Calculated properties

| Crystal | Symmetry | Theory | Calculated band gap [eV] |
|---|---|---|---|
| Y₂VO₄(PO₄) | No. 119 | r2SCAN | 3.43 |
| TlLaGe₂O₆ | No. 15 | HSE06 | 4.82 |